At the harmonic transition-state theory on RPBE//rev-vdW-DF2 level, the surface reaction Ta(N(CH₃)₂)(ads) → Ta(ads) + N(CH₃)₂(ads) on Al₃Ta(110) (Al termination) (remark: no saddle was found on the path) shows a log10 of the forward rate constant in s⁻¹ (200 °C) of 1.3, a log10 of the forward rate constant in s⁻¹ (300 °C) of 3.2, a log10 of the forward rate constant in s⁻¹ (400 °C) of 4.6 and a log10 of the backward rate constant in s⁻¹ (300 °C, per site at unit coverages) of 10.9.
At the DFT (r2SCAN) level, Mn substituting for Rh at the coincidence interface of RhAl(110) with O-terminated α-quartz SiO2(0001) (most stable site, one solute atom per 1.25 nm², matched at 10:6 surface cells, rotated by 0°, SiO2 strained by 0.9% and -1.1%) (remark: an idealized interface, with no sites tried inside the SiO2; the partner has distorted) shows a shortest Mn-Rh distance from the solute of 2.62 Å, a shortest Mn-Al distance from the solute of 2.86 Å, a shortest Mn-O distance from the solute of 2.93 Å, a Bader charge of the Mn solute of 0.84 e, a Hirshfeld magnetic moment of the Mn solute of 4.15 μB and a Voronoi volume of the Mn solute of 17.1 Å³.
At the r2SCAN+rVV10 on r2SCAN geometries level, an extra Co atom in amorphous GeSe2 (charge 0, mean over cells' lowest sites) (remark: not checked against measurements; a learned potential made the glass; the guest binds to a flaw of the glass in some cells) shows a solution energy (against bulk Co) of -0.37 eV and a solution energy (against a free Co atom) of -5.27 eV.
At the BEEF-vdW on rev-vdW-DF2 geometries level, an ordered monolayer of the thiol C8H18S (R-SH → RS* + ½ H2, R = octyl) on clean Co(0001) (Γ = 4.76 molecules nm⁻², 1/cell) (remark: this kind of calculation missed its lab check; such changes were mostly too negative) shows a change in work function on coating of -1.71 eV.
At the r2SCAN+rVV10 level, TiCl4 adsorbed on bare Pt(111) (coverage 0.94 per nm², intact) (remark: the program warned about an electronic state) shows a shortest bond from adsorbate Ti to surface Pt of 2.36 Å, a shortest bond from adsorbate Cl to surface Pt of 2.39 Å and a largest change in Ti-Cl bond length on adsorption of 0.255 Å.
According to ωB97M(2) with measured sublimation enthalpies and rev-vdW-DF2's formation energy of the solid, the reaction Ni(CH2CHCH2)Cp(g) + SiH3CH3(g) → NiSi(s) + 9/5 CpH(g) + 13/5 H2(g) (remark: the same calculation in ωB97M-V missed its lab check) has a reaction enthalpy at 298 K of 0.81 eV.
At the r2SCAN with HSE06 band edges level, a Cd atom occupying a Zr lattice site (Cd_Zr) in ferroelectric orthorhombic ZrO₂ (remark: a charge may not be stable; the host's gap may be too narrow; the carriers probably lie mostly on the host's atoms) shows a transition level above valence band (0/-1) of 1.03 eV, a transition level below conduction band (0/-1) of 4.46 eV, a transition level above valence band (-1/-2) of 1.11 eV and a transition level below conduction band (-1/-2) of 4.39 eV.
At the transition-state theory on RPBE//r2SCAN+rVV10 level, the reaction 2 N (adatoms) → N2(g) (desorption of a group V dimer) at two adatoms in neighbouring hollows (bare N and bare N) on clean GaN(0001) with N adatoms (not counting the cost of moving one adatom there from the 2×2 pattern, 1.05 nm² cell) (remark: not checked against measurements; a spin crossing wasn't calculated; its electronic state is in doubt) shows a log10 of the rate constant of crossing the barrier in s⁻¹ (700 °C) of 1.8, a log10 of the rate constant of crossing the barrier in s⁻¹ (900 °C) of 3.8 and a log10 of the rate constant of crossing the barrier in s⁻¹ (1100 °C) of 5.3.